| Compound | Space group | Case | Method | Mean outward shift of the defect site's first shell of neighbours [Å] | Largest shift of a host atom [Å] |
|---|---|---|---|---|---|
| SnPtS3Se | Cm | neutral Sn-on-Pt antisite, 36-atom cell | r2SCAN+D3(BJ) | 0.171 | 0.189 |